Simulation summary

RPBE predicts that Ga at the Σ3 (112)[1-10] symmetric tilt grain boundary of bcc Mo (area per solute atom of 0.73 nm²) (remark: the same calculation in r2SCAN missed its lab check) has a segregation energy at the most stable site, relative to a substitutional site in bulk Mo (negative = favorable segregation) of -0.16 eV.